Relaxed structures from a DFT study of these cases:
- C on O's site with added H near the interface of amorphous HfO2 on amorphous InGa3Zn2O8
- C on O's site near the interface of amorphous HfO2 on amorphous InGa3Zn2O8

They can include metastable forms and reference structures, such as a clean host or a free molecule. Learned potentials proposed many of the starting structures, and made any amorphous part.

A periodic cell (CGa30Hf40In10O159Zn20, charge +6), relaxed in HSE06:
260
Lattice="11 0 0 0 11 0 0 0 25.96" pbc="T T T"
O 8.319 1.423 0.054
Ga 0.952 4.97 0.113
O 5.823 9.047 0.294
O 0.792 1.379 0.38
Ga 1.786 9.414 0.369
O 4.131 0.31 0.559
Zn 4.633 2.168 0.695
O 4.503 5.916 0.725
O 0.584 8.042 0.68
O 10.184 5.834 0.815
O 3.398 8.571 0.84
In 9.926 2.385 1.127
O 7.989 9.801 1.374
Zn 7.149 8.003 1.476
O 1.783 5.637 1.641
Zn 7.602 0.69 1.67
O 7.266 5.947 1.737
Ga 4.741 9.931 1.678
In 10.027 9.789 1.841
O 1.169 10.352 1.879
Zn 5.572 4.878 2.015
Ga 1.57 1.315 2.089
O 3.2 2.301 2.142
O 5.919 2.958 2.244
Ga 0.477 6.911 2.253
O 0.638 3.029 2.41
Ga 9.022 5.702 2.384
In 3.507 7 2.352
O 9.644 7.716 2.478
O 9.482 0.809 2.594
Zn 2.523 4.087 2.627
O 9.109 3.777 2.671
O 6.051 0.165 2.754
O 5.429 7.966 2.843
Zn 4.746 1.729 3.219
O 3.625 10.227 3.179
O 1.802 7.827 3.274
Zn 7.481 3.157 3.367
O 4.115 5.306 3.512
O 10.625 5.755 3.623
Ga 1.643 9.688 3.645
Ga 10.845 3.941 3.795
O 1.297 0.773 3.962
O 10.714 9.573 4.117
Ga 6.991 10.378 4.141
Ga 6.5 7.299 4.155
O 8.034 6.115 4.29
O 7.659 8.725 4.365
O 2.009 4.094 4.588
In 9.583 7.768 4.565
In 10.168 0.603 4.717
Ga 4.054 10.622 4.929
O 4.019 1.514 5.047
O 6.741 3.521 5.042
O 8.062 0.565 5.083
O 10.558 2.795 5.21
In 1.999 2.175 5.284
Ga 3.452 5.137 5.274
O 2.518 9.67 5.375
O 5.807 6.372 5.604
O 5.77 10.448 5.573
Ga 7.258 5.118 5.684
Zn 5.329 2.666 6.041
O 2.64 6.463 6.241
Ga 2.703 8.242 6.451
O 9.851 7.628 6.583
O 10.593 0.054 6.722
Ga 7.132 0.353 6.685
O 4.187 4.098 6.665
Ga 10.755 3.253 7.039
Zn 10.84 9.201 7.095
O 1.426 2.438 7.22
O 4.403 8.737 7.186
O 8.113 4.979 7.301
Zn 5.657 7.188 7.298
O 6.401 1.858 7.425
O 10.853 5.038 7.446
O 3.56 10.726 7.672
Zn 1.406 6.085 7.842
Ga 9.404 6.266 7.755
O 1.532 8.294 7.838
C 4.506 9.907 7.763
O 9.488 2.284 7.929
O 8.116 10.511 8.008
O 7.276 7.428 8.313
O 5.604 10.191 8.335
Ga 9.773 0.442 8.413
Zn 2.389 1.395 8.427
Ga 4.41 4.275 8.524
O 4.592 6.211 8.616
In 7.834 3.248 8.69
Ga 7.345 9.116 9.019
O 10.862 9.86 9.037
Zn 5.446 1.266 9.11
O 3.836 2.551 9.116
O 6.089 4.254 9.396
Ga 1.785 9.431 9.411
O 9.921 6.796 9.479
O 2.236 5.617 9.569
O 3.507 8.765 9.812
O 1.893 0.316 9.987
In 6.387 6.274 10.019
Ga 3.47 6.932 9.972
O 7.055 1.773 10.069
Ga 10.3 8.528 10.242
O 9.634 0.929 10.298
O 8.61 9.247 10.425
O 6.194 8.627 10.512
O 8.585 4.072 10.627
O 1.139 8.092 10.593
O 4.775 0.401 10.739
Ga 9.494 5.76 11.033
Ga 4.706 9.616 10.984
Zn 0.279 0.229 11.153
Ga 7.994 0.6 11.155
In 3.319 1.733 11.185
Ga 1.753 4.917 11.232
O 10.986 4.551 11.346
O 4.632 6.332 11.294
O 7.877 6.635 11.341
Zn 6.892 3.286 11.43
O 3.2 3.796 11.514
Ga 7.635 8.497 11.858
In 9.788 2.893 12.061
O 10.756 9.494 12.08
Ga 4.358 4.928 12.434
Ga 0.89 7.946 12.45
O 7.25 10.465 12.406
O 7.954 1.904 12.574
O 1.996 6.235 12.619
O 10.37 6.789 12.554
O 4.259 9.105 12.647
O 10.819 1.251 12.772
O 5.849 3.955 12.815
O 2.596 0.841 12.861
O 1.262 3.585 13.394
O 7.472 8.073 13.601
Zn 10.118 10.413 13.591
O 9.582 4.107 13.748
Hf 0.233 5.282 13.734
Zn 3.047 10.136 13.654
Zn 5.745 8.853 13.797
O 1.771 8.49 14.035
Hf 1.364 1.814 14.146
Hf 7.185 0.825 14.199
O 4.214 5.309 14.264
Zn 8.303 6.793 14.731
Hf 3.084 6.998 14.717
O 5.522 2.017 14.847
O 8.716 10.705 14.859
Hf 5.686 4.051 14.958
O 0.396 10.93 15.092
O 4.786 7.925 15.208
O 5.883 10.492 15.183
O 7.363 5.056 15.332
O 1.591 5.685 15.252
O 8.25 2.171 15.396
O 10.044 5.9 15.428
O 3.061 10.508 15.533
O 2.783 2.266 15.574
O 0.03 2.402 15.642
Hf 9.173 3.984 15.824
Hf 9.769 0.918 16.143
Hf 4.404 0.895 16.229
Hf 1.334 9.538 16.278
O 7.69 7.662 16.413
O 2.466 7.71 16.601
Hf 6.029 8.916 16.624
O 10.793 8.111 16.665
O 5.429 4.189 16.956
Hf 0.619 6.244 16.963
O 10.903 4.194 17.113
Hf 1.722 3.062 17.163
O 10.155 10.459 17.509
O 5.909 1.333 17.581
O 8.399 4.483 17.686
Hf 6.802 5.828 17.742
Hf 9.055 8.599 17.726
O 5.337 7.379 17.767
O 4.751 9.982 17.81
O 3.468 2.014 17.928
O 9.435 1.961 17.902
O 2.126 4.934 17.945
O 7.443 9.865 17.851
O 2.064 10.126 17.965
Hf 3.51 8.232 18.446
O 0.987 1.775 18.487
Hf 5.292 3.006 18.708
O 10.71 5.894 18.841
O 8.159 7.019 18.776
Hf 9.967 3.801 18.955
O 1.57 7.665 19.046
Hf 6.434 0.148 19.244
Hf 2.682 0.6 19.342
Hf 10.095 0.552 19.255
O 6.056 4.953 19.367
O 10.078 8.606 19.504
O 3.717 6.561 19.651
O 6.923 2.271 19.77
Hf 1.728 5.744 19.875
O 4.665 1.046 19.991
O 3.262 9.57 20.087
O 8.369 10.946 20.136
O 0.714 3.972 20.212
O 0.785 10.947 20.227
Hf 9.472 6.725 20.283
O 4.244 3.543 20.379
O 9.839 2.219 20.467
O 8.951 4.736 20.51
Hf 0.921 8.924 20.564
O 6.185 9.811 20.867
O 2.4 1.746 21.098
Hf 4.709 5.432 21.071
Hf 7.6 3.361 21.325
O 0.334 6.878 21.283
Hf 0.582 2.406 21.505
O 8.211 7.731 21.488
O 2.611 5.651 21.701
Hf 4.392 9.18 21.798
Hf 8.143 9.736 21.806
Hf 4.262 2.129 21.941
O 10.291 9.609 21.883
O 6.672 5.056 21.953
O 5.246 7.277 21.955
O 2.277 8.533 22.105
O 4.329 0.088 22.466
O 6.273 2.274 22.543
O 4.282 4.117 22.833
Hf 7.061 6.834 22.905
O 8.701 2.955 22.989
Hf 1.626 6.85 23.025
O 0.544 3.566 23.11
O 0.465 1.064 23.207
O 7.059 8.838 23.474
O 8.708 10.777 23.507
O 8.919 6.17 23.717
Hf 10.78 10.238 23.72
O 0.287 8.255 23.873
O 4.267 9.024 23.927
O 3.269 1.82 23.974
Hf 9.755 4.357 24.008
O 3.159 6.503 24.374
Hf 7.163 2.283 24.456
O 0.397 5.85 24.502
O 5.884 6.182 24.545
Hf 4.041 10.968 24.481
Hf 1.377 2.236 24.629
Hf 4.171 4.646 24.686
O 6.213 0.404 24.765
O 1.942 10.383 24.803
Hf 7.658 9.884 25.137
O 8.139 3.993 25.227
O 5.506 3.214 25.321
Hf 10.101 7.421 25.29
Hf 4.607 7.632 25.304
O 2.431 3.918 25.439
O 9.829 9.646 25.495
O 10.801 3.512 25.555
Zn 7.446 5.701 25.726
O 8.111 7.682 25.668

A periodic cell (CGa30Hf40In10O159Zn20, charge +4), relaxed in HSE06:
260
Lattice="11 0 0 0 11 0 0 0 25.96" pbc="T T T"
O 8.257 1.412 0.04
Ga 0.905 4.935 0.115
O 5.718 8.956 0.278
O 0.658 1.323 0.416
O 0.555 7.97 0.547
Ga 1.729 9.375 0.457
O 4.059 0.19 0.603
Zn 4.581 2.043 0.715
O 4.395 5.834 0.735
O 10.046 5.858 0.855
O 3.311 8.498 0.968
In 9.8 2.398 1.145
O 7.838 9.828 1.272
Zn 7.088 7.982 1.424
Zn 7.362 0.7 1.568
In 9.893 9.888 1.643
O 1.665 5.615 1.668
O 7.166 5.94 1.685
Ga 4.63 9.812 1.768
O 1.014 10.321 1.947
Zn 5.512 4.785 1.972
Ga 1.444 1.295 2.127
O 3.108 2.212 2.149
O 5.869 2.824 2.243
Ga 0.323 6.947 2.155
O 0.541 3.04 2.378
Ga 8.869 5.574 2.391
Zn 2.497 4.032 2.53
O 9.657 7.949 2.452
O 9.351 0.756 2.596
O 8.927 3.704 2.644
In 3.371 6.974 2.609
O 5.893 0.115 2.745
O 5.308 7.992 2.848
O 1.573 7.893 3.192
Zn 4.624 1.726 3.303
O 3.452 10.165 3.3
O 4.071 5.076 3.389
Zn 7.382 3.025 3.483
O 10.461 5.787 3.561
Ga 10.939 4.032 3.801
Ga 1.496 9.686 3.762
O 1.175 0.815 4.008
Ga 6.894 10.445 4.135
O 7.924 6.167 4.201
Ga 6.413 7.41 4.176
O 7.603 8.808 4.306
In 9.522 7.812 4.505
O 1.861 4.097 4.564
O 10.725 9.605 4.56
In 10.007 0.678 4.673
O 6.459 3.605 5.01
Ga 3.884 10.607 5.025
O 7.877 0.704 5.078
O 10.369 2.844 5.088
O 3.138 6.908 5.08
O 3.865 1.533 5.153
Ga 3.38 5.138 5.175
In 1.849 2.181 5.402
O 5.645 10.467 5.534
Ga 7.12 5.169 5.604
O 2.336 9.7 5.617
O 5.82 6.517 5.662
Zn 5.069 2.866 6.197
Ga 2.713 8.025 6.377
O 9.791 7.81 6.521
O 10.477 0.285 6.722
Ga 6.844 0.444 6.676
O 3.974 4.364 6.747
Zn 10.876 9.414 6.768
Ga 10.446 3.392 6.869
O 1.124 2.666 7.219
O 7.988 5.042 7.191
O 10.625 5.159 7.153
O 4.304 8.812 7.178
O 6.245 1.996 7.423
Zn 5.642 7.29 7.381
Ga 9.187 6.448 7.606
O 9.163 2.467 7.76
O 1.986 7.378 7.883
C 4.087 9.913 7.858
O 7.947 10.633 7.943
O 5.071 10.618 8.117
Ga 9.546 0.719 8.217
O 7.436 7.46 8.161
Zn 0.898 5.812 8.381
In 7.601 3.467 8.653
O 0.582 9.561 8.653
Ga 4.117 4.568 8.761
O 4.531 6.55 8.831
Ga 7.706 9.088 8.928
Ga 2.354 10.085 8.95
Zn 1.758 2.442 8.951
O 3.738 2.754 9.068
Zn 5.316 1.523 9.154
O 10.178 6.702 9.228
O 5.949 4.511 9.433
O 2.401 5.303 9.608
Ga 2.871 7.22 9.602
O 1.974 0.617 9.845
O 9.751 0.806 10.033
Ga 10.844 8.531 10.026
O 3.425 8.96 10.046
O 7.057 1.956 10.061
In 6.24 6.497 10.163
O 9.069 9.099 10.171
O 6.423 8.856 10.302
O 8.771 4.051 10.467
O 4.786 0.565 10.729
O 1.132 2.949 10.7
Ga 9.49 5.744 10.71
O 1.291 7.547 10.67
Ga 4.879 9.773 10.928
Zn 0.446 0.352 11.012
Ga 8.177 0.851 11.029
O 8.048 6.763 11.092
In 3.246 1.846 11.202
Ga 1.807 4.585 11.441
Zn 7.182 3.397 11.562
O 3.549 3.875 11.654
O 10.93 5.141 11.678
Ga 7.953 8.692 11.694
O 5.016 6.607 11.84
O 0.18 9.51 11.839
In 10.205 3.042 12.056
O 7.685 10.54 12.194
O 8.256 2.003 12.509
Ga 4.647 4.98 12.538
Ga 1.138 7.92 12.525
O 10.954 1.2 12.719
O 4.842 9.398 12.655
O 2.768 0.792 12.906
O 2.122 6.186 12.857
O 6.217 4.128 12.957
O 1.275 3.594 13.259
Zn 5.765 7.83 13.286
O 10.597 7.259 13.375
O 7.653 8.064 13.352
Zn 10.399 10.368 13.414
Zn 3.468 10.113 13.666
O 9.695 4.096 13.857
Hf 0.264 5.389 13.866
O 2.129 8.537 14.049
Hf 7.384 0.723 14.11
Hf 1.514 1.795 14.09
O 4.309 5.154 14.39
Zn 8.951 7.304 14.549
O 5.694 1.984 14.712
Hf 3.168 6.825 14.734
O 8.96 10.651 14.7
Hf 5.811 3.971 15.02
O 4.92 7.811 15.018
O 0.59 10.858 15.027
O 6.113 10.576 15.288
O 8.395 2.077 15.359
O 1.669 5.543 15.378
O 2.942 2.305 15.487
O 7.391 5.001 15.629
O 10.101 5.864 15.621
O 3.322 10.488 15.554
O 0.268 2.294 15.667
Hf 9.191 3.986 15.878
Hf 4.579 0.943 16.117
Hf 9.931 0.853 16.076
O 7.937 7.878 16.111
Hf 1.574 9.449 16.14
Hf 6.149 8.829 16.423
O 2.651 7.619 16.599
O 10.984 8.099 16.623
O 5.435 3.985 17.027
Hf 0.7 6.197 17.041
Hf 1.802 2.995 17.118
O 10.959 4.092 17.139
O 10.16 10.404 17.465
O 5.948 1.219 17.601
O 5.476 7.183 17.587
Hf 9.139 8.555 17.617
O 8.458 4.305 17.82
Hf 6.816 5.598 17.758
O 7.499 9.732 17.828
O 3.506 1.898 17.873
O 9.526 1.862 17.869
O 4.942 9.713 17.92
O 2.172 10.047 17.889
O 2.184 4.823 18.001
Hf 3.664 8.085 18.415
O 1.056 1.747 18.5
O 8.231 6.91 18.602
Hf 5.287 2.838 18.774
O 10.77 5.773 18.87
Hf 10.047 3.671 18.962
O 1.643 7.528 18.99
Hf 10.075 0.441 19.226
Hf 6.398 10.922 19.168
Hf 2.673 0.511 19.277
O 6.122 4.757 19.444
O 10.127 8.495 19.449
O 3.813 6.433 19.63
O 6.919 2.13 19.814
Hf 1.768 5.633 19.885
O 4.636 0.941 19.977
O 3.252 9.427 20.08
O 0.795 10.815 20.131
O 8.346 10.809 20.076
Hf 9.459 6.645 20.203
O 0.751 3.894 20.3
O 4.191 3.445 20.406
O 9.874 2.093 20.464
O 8.985 4.648 20.539
Hf 0.964 8.812 20.479
O 6.15 9.694 20.861
O 2.376 1.601 21.124
Hf 4.706 5.319 21.108
Hf 7.566 3.316 21.279
O 0.331 6.806 21.251
O 8.185 7.623 21.449
Hf 0.584 2.312 21.523
O 2.63 5.625 21.717
Hf 8.114 9.641 21.746
Hf 4.354 9.092 21.814
O 10.258 9.57 21.814
Hf 4.222 2.02 21.954
O 6.638 4.987 21.998
O 5.207 7.194 21.95
O 2.234 8.482 22.121
O 6.227 2.221 22.545
O 4.31 10.994 22.508
O 4.225 4.015 22.866
Hf 7.006 6.786 22.907
O 8.652 2.892 22.972
Hf 1.57 6.801 23.01
O 0.513 3.474 23.148
O 0.434 0.982 23.228
O 6.981 8.79 23.403
O 8.649 10.694 23.457
O 8.87 6.112 23.724
Hf 10.709 10.166 23.656
O 0.18 8.183 23.803
O 3.198 1.72 24.016
Hf 9.706 4.292 23.984
O 4.184 8.915 23.961
Hf 7.092 2.255 24.435
O 3.063 6.409 24.391
O 0.33 5.792 24.507
O 5.801 6.141 24.549
Hf 3.957 10.856 24.517
Hf 1.31 2.161 24.667
Hf 4.101 4.577 24.712
O 6.15 0.359 24.788
O 1.888 10.316 24.868
Hf 7.552 9.825 25.071
O 8.071 3.957 25.198
Hf 10.021 7.369 25.24
O 5.439 3.146 25.358
Hf 4.478 7.528 25.399
O 9.75 9.604 25.446
O 2.367 3.837 25.488
O 10.726 3.495 25.576
O 8.03 7.66 25.61
Zn 7.375 5.664 25.693

A periodic cell (CGa30Hf40In10O159Zn20, charge +3, net moment 1 μB), relaxed in HSE06:
260
Lattice="11 0 0 0 11 0 0 0 25.96" pbc="T T T"
O 8.226 1.57 0.029
Ga 0.875 4.886 0.096
O 0.64 1.359 0.463
Ga 1.829 9.467 0.584
O 4.191 0.091 0.715
Zn 4.651 1.986 0.755
O 4.453 5.883 0.86
O 10.257 5.902 0.934
O 0.391 8.286 0.881
In 9.818 2.454 1.133
O 3.452 8.577 1.056
O 7.785 9.952 1.228
Zn 7.303 0.819 1.548
O 1.777 5.63 1.6
O 7.16 5.872 1.63
Zn 7.121 8.042 1.593
In 9.829 9.834 1.763
Zn 5.593 4.711 2.038
O 1.308 10.463 2.049
Ga 1.48 1.355 2.172
O 3.178 2.225 2.175
Ga 0.485 6.857 2.199
Ga 4.47 9.915 2.171
O 6.056 2.76 2.301
O 9.03 7.77 2.309
O 0.589 3.123 2.38
Ga 8.855 5.764 2.393
O 9.324 0.874 2.537
Zn 2.511 4.047 2.555
In 3.487 6.925 2.613
O 9.022 3.856 2.725
O 5.845 0.146 2.823
O 5.375 8.13 2.873
O 1.672 7.891 3.16
Zn 4.702 1.874 3.402
O 4.136 5.004 3.428
O 10.501 5.947 3.599
Zn 7.578 2.933 3.664
Ga 10.815 4.097 3.75
Ga 1.48 9.665 3.807
O 3.447 10.132 3.782
O 10.461 9.647 3.867
O 1.137 0.902 4.091
O 7.864 6.26 4.242
Ga 6.92 10.588 4.184
Ga 6.392 7.553 4.301
In 9.442 7.86 4.447
O 7.576 8.948 4.478
In 10.034 0.732 4.601
O 1.838 4.184 4.569
O 7.909 0.976 4.973
O 6.47 3.688 5.018
O 3.197 6.912 5.014
O 10.323 2.929 5.081
O 3.877 1.732 5.189
Ga 3.381 5.149 5.184
In 1.833 2.299 5.424
Ga 3.93 10.816 5.449
Ga 7.082 5.257 5.646
O 5.777 10.713 5.618
O 5.793 6.606 5.731
O 1.601 9.381 5.681
Zn 5.086 2.987 6.235
Ga 2.572 7.967 6.298
O 9.8 7.843 6.456
O 10.353 0.162 6.613
Ga 6.982 0.656 6.676
O 3.937 4.429 6.789
Zn -0.001 9.345 6.842
Ga 10.393 3.428 6.872
O 4.147 8.871 6.968
O 1.033 2.618 7.248
O 7.996 5.084 7.207
O 10.61 5.18 7.185
Zn 5.529 7.489 7.409
O 6.265 2.127 7.457
C 3.922 10.146 7.495
Ga 9.182 6.512 7.586
O 9.124 2.438 7.716
O 1.943 7.342 7.871
O 7.929 10.72 7.965
O 7.4 7.538 8.115
O 4.94 10.643 8.082
Ga 9.595 0.702 8.185
Zn 0.874 5.804 8.432
In 7.602 3.501 8.672
O 0.542 9.633 8.72
Ga 4.109 4.609 8.787
O 4.511 6.608 8.845
Ga 7.675 9.147 8.912
Ga 2.339 10.156 8.878
Zn 1.756 2.493 8.963
Zn 5.296 1.501 9.117
O 3.732 2.783 9.067
O 10.152 6.75 9.229
O 5.937 4.554 9.436
O 2.4 5.321 9.631
Ga 2.843 7.268 9.564
O 1.984 0.66 9.841
O 3.395 9.023 9.934
O 9.774 0.831 10.007
O 7.05 1.973 10.06
In 6.232 6.536 10.142
Ga 10.821 8.56 10.059
O 9.038 9.139 10.167
O 6.401 8.876 10.292
O 8.768 4.075 10.455
O 4.805 0.585 10.729
O 1.112 2.99 10.708
Ga 9.478 5.768 10.713
O 1.286 7.562 10.671
Ga 4.834 9.786 10.868
Zn 0.458 0.352 11.002
Ga 8.185 0.86 11
O 8.036 6.791 11.09
In 3.265 1.859 11.203
Ga 1.813 4.617 11.458
Zn 7.194 3.388 11.572
O 3.546 3.879 11.664
O 10.919 5.167 11.681
Ga 7.926 8.712 11.691
O 5.033 6.598 11.843
O 0.168 9.506 11.837
In 10.228 3.041 12.039
O 7.655 10.561 12.172
O 8.293 1.998 12.488
Ga 4.671 4.972 12.536
Ga 1.131 7.907 12.531
O 4.759 9.358 12.59
O 10.972 1.187 12.714
O 2.778 0.792 12.901
O 2.107 6.175 12.854
O 6.215 4.093 12.967
O 1.272 3.591 13.274
Zn 5.747 7.848 13.271
O 10.586 7.267 13.394
O 7.64 8.094 13.362
Zn 10.402 10.357 13.411
Zn 3.451 10.099 13.67
O 9.7 4.08 13.834
Hf 0.253 5.389 13.878
Hf 7.382 0.703 14.093
Hf 1.519 1.789 14.085
O 2.118 8.512 14.058
O 4.302 5.143 14.383
Zn 8.938 7.315 14.567
O 5.697 1.954 14.712
Hf 3.168 6.812 14.744
O 8.947 10.611 14.675
Hf 5.785 3.946 15.038
O 4.926 7.799 15.013
O 0.579 10.797 15.024
O 8.411 2.034 15.336
O 6.12 10.541 15.278
O 1.662 5.545 15.388
O 2.956 2.291 15.483
O 7.379 4.962 15.607
O 10.092 5.834 15.621
O 3.295 10.465 15.558
O 0.288 2.223 15.681
Hf 9.176 3.951 15.847
Hf 9.929 0.786 16.068
Hf 4.583 0.897 16.113
O 7.947 7.787 16.173
Hf 1.551 9.4 16.164
Hf 6.168 8.787 16.431
O 2.673 7.605 16.607
O 10.979 8.033 16.684
O 5.419 3.954 17.033
Hf 1.809 2.939 17.119
O 10.969 4.061 17.11
Hf 0.681 6.135 17.079
O 10.158 10.327 17.458
O 5.947 1.192 17.589
O 5.496 7.156 17.597
Hf 9.138 8.444 17.727
O 9.534 1.799 17.844
O 8.461 4.231 17.759
Hf 6.873 5.576 17.79
O 3.499 1.84 17.87
O 4.941 9.696 17.892
O 7.503 9.657 17.858
O 2.155 9.998 17.912
O 2.184 4.763 18.017
Hf 3.687 8.049 18.424
O 1.056 1.698 18.511
O 8.262 6.804 18.696
Hf 5.273 2.813 18.77
Hf 10.063 3.612 18.931
O 10.773 5.722 18.938
O 1.669 7.469 18.998
Hf 10.1 0.389 19.201
Hf 6.408 10.907 19.154
Hf 2.683 0.453 19.289
O 6.145 4.702 19.45
O 10.143 8.402 19.532
O 3.84 6.394 19.635
O 6.901 2.073 19.794
Hf 1.79 5.576 19.908
O 4.627 0.915 19.978
O 8.364 10.783 20.046
O 3.292 9.381 20.088
O 0.79 10.757 20.166
O 0.762 3.846 20.335
O 9.913 2.026 20.427
O 4.193 3.427 20.411
O 8.914 4.504 20.355
Hf 9.466 6.502 20.446
Hf 0.977 8.745 20.474
O 6.127 9.735 20.862
O 2.382 1.538 21.128
Hf 4.735 5.32 21.135
Hf 7.534 3.298 21.236
O 0.404 6.781 21.285
O 8.045 7.684 21.319
Hf 0.589 2.234 21.509
O 2.67 5.613 21.745
Hf 8.074 9.643 21.723
Hf 4.226 1.978 21.941
Hf 4.389 9.048 21.857
O 10.235 9.464 21.895
O 6.609 4.939 22.009
O 5.262 7.177 21.989
O 2.278 8.459 22.133
O 6.214 2.175 22.529
O 9.107 5.786 22.585
O 4.295 10.963 22.555
O 8.687 2.793 22.874
O 4.205 3.943 22.863
Hf 7.184 6.728 22.929
Hf 1.627 6.801 23.035
O 0.539 3.427 23.127
O 0.427 0.932 23.255
O 7.006 8.795 23.354
O 8.622 10.761 23.435
Hf 10.629 10.156 23.672
Hf 9.724 4.307 23.753
O 0.351 8.243 23.974
O 4.187 8.914 24.042
O 3.197 1.716 24.067
Hf 7.133 2.289 24.373
O 3.047 6.354 24.449
O 0.267 5.823 24.489
O 5.707 6.011 24.499
Hf 3.949 10.856 24.561
Hf 1.294 2.14 24.685
Hf 4.106 4.521 24.68
O 6.13 0.376 24.81
O 8.329 6.971 24.805
O 8.045 4.078 24.903
Hf 7.479 9.878 25.012
O 1.945 10.375 24.986
O 5.463 3.138 25.409
Hf 10.166 7.415 25.354
Hf 4.541 7.473 25.421
O 9.595 9.496 25.43
O 10.674 3.514 25.519
O 2.339 3.82 25.487
Zn 7.217 5.573 25.708
O 6.177 8.482 25.92
